{"compound": "a free-standing (111) film of 5 cation layers cut from non-polar orthorhombic (Pbcn) ZrO2", "system": "indexed on a 5.0 × 5.6 × 5.2 Å cell, with 2 × (O replaced by 2 F) on each face per 48 Å² cell", "method": "r2SCAN+rVV10", "remark": "not checked against measurements; the Pbcn crystal isn't quite a minimum", "surface stress along the cell's 7.22 Å edge (positive if tensile) [N/m]": 0.71, "surface stress perpendicular to the cell's 7.22 Å edge (positive if tensile) [N/m]": 1.16, "magnitude of the shear surface stress along the cell's 7.22 Å edge [N/m]": 0.34}